Calculated properties

With r2SCAN+D3(BJ), we obtain for KNa4CuO2Se (P4/mmm) (remark: without LO-TO splitting) an ω_max(Γ) of 671 cm⁻¹.

With HSE06 hybrid DFT, we obtain for orthorhombic WAu5 (Cmmm, no. 65) a cell volume per atom of 17.2 Å3/atom.

Calculations on Si4Ge3Sn (Cm) (-1% biaxial strain in the (001) plane) with PET-OMAD-S (machine-learned potential) yield a cell volume per atom of 23.0 Å3/atom.

With rev-vdW-DF2, we obtain for 2H-WSe2 (uniaxially strained by -1% along [0001]) a total energy per atom referenced to zero strain of 0.406 meV/atom and a longitudinal stress in uniaxial tension (+) or compression (−) of -0.539 GPa.

Calculations on trigonal BaCaZn2Sn2 (P-3m1, no. 164) with r2SCAN meta-GGA yield a lattice constant a of 4.635 angstrom, a c-axis lattice parameter of 9.011 angstrom, a volumetric mass density of 5.403 g/cm3 and an average nearest-neighbor distance ⟨dNN⟩ of 2.936 angstrom.

With WC, we obtain for monoclinic Ba4Mg2Sb3As (Cm, no. 8) a mh* (harmonic average over directions) of 0.353 m_0.

With PET-OMat-S (machine-learned potential), we obtain for orthorhombic La2Cu2Zn (Immm, no. 71) a wavenumber of the lowest-lying optical phonon at the Brillouin zone centre (negative if imaginary) of 74.14 cm⁻¹.

With PET-MAD-S 1.6 (machine-learned potential), we obtain for MgCdO2 (R3m) a wavenumber of the lowest-lying optical phonon at the Brillouin zone centre (negative if imaginary) of 88.39 cm⁻¹, an isotropic average of the lattice thermal conductivity tensor at 300 K of 26.59 W m-1 K-1, a κph(300 K) perpendicular to the c axis of 31.68 W m-1 K-1, a lattice thermal conductivity in the c direction at 300 K of 16.42 W m-1 K-1 and an average lattice thermal conductivity of the isotopically pure crystal at 300 K of 28.60 W m-1 K-1.

Calculations on monoclinic Al2Se2S (Cm, no. 8) with HSE06+D3(BJ) yield a formation enthalpy of -1.08 eV/atom.

With DFT (PBEsol), we obtain for trigonal RuNiCu (P3m1, no. 156) a formation enthalpy of 0.17 eV/atom.

With PET-OMat-S (machine-learned potential), we obtain for tetragonal Co2VSi2 (I4/mmm, no. 139) a wavenumber of the lowest-lying optical phonon at the Brillouin zone centre (negative if imaginary) of 116.0 cm⁻¹.

Calculations on rhombohedral ScInS2 (R3m, no. 160) ((0001) biaxial strain, ε = -3.6%) with r2SCAN+rVV10 yield a cell volume per atom of 21.1 Å3/atom.

Calculations on tetragonal WRuCu2 (I-4m2, no. 119) with DFT-LDA yield a DOS within ~0.2 eV of EF of 0.480 states/eV per atom and an average electron speed at the Fermi level of 3.120 10⁵ m/s.

Calculations on monoclinic Cu2Te2S (C2/m, no. 12) ((001) biaxial strain, ε = +3%) with HSE06 hybrid DFT yield a DOS within ~0.2 eV of EF of 0.292 states/eV per atom, a total energy per atom referenced to zero strain of 5.933 meV/atom and an average in-plane normal stress (+ tensile, − compressive) of 1.215 GPa.

With r2SCAN meta-GGA, we obtain for BaMn2PAs (I4mm) a DOS within ~0.2 eV of EF of 0.604 states/eV per atom, a DOS spin polarization near EF of -18.58 % and a maximum spin magnetic moment on a single atom of 2.424 μ_B.

Calculations on monoclinic AgAuS2 (C2/m, no. 12) (+2% strain along the [100] axis, no transverse cell relaxation) with DFT-LDA yield a DOS within ~0.2 eV of EF of 0.165 states/eV per atom, an average electron speed at the Fermi level of 4.685 10⁵ m/s, a total energy per atom referenced to zero strain of 1.433 meV/atom and a longitudinal stress in uniaxial tension (+) or compression (−) of 1.212 GPa.